Calculated properties

Formula & Space group & Method & Computed band gap of the insulating spin channel [eV] \\
\hline
monoclinic Cs₃NaSe₆U₂ & C2/m & r2SCAN+rVV10 & 2.90 \\